DFT results

InGaZnO₄ with an amorphous structure, O atom (bonded to 1 In and 2 Ga; to 1 In, 2 Ga and 1 Zn without the defect; 2.86 Å from the defect) at interstitial H (charge +1; as a hydroxyl; nearest metals Ga at 2.3 Å, Zn at 2.6 Å, In at 2.8 Å, In at 2.9 Å and In at 3.0 Å) by r²SCAN (remark: such values missed their lab check; a learned potential made the glass; includes a lasting rearrangement of the glass) => C_Q(¹⁷O) 4.39 MHz, asymmetry ηQ of the quadrupole coupling tensor 0.49